## LaYCo2Ru2 (P-4m2, #115)
PBEsol results
density: 9.17 g/cm3
energy above the lowest-energy combination of other phases: 73 meV per atom
total density of states (TDOS) at EF: 1.14 per eV per atom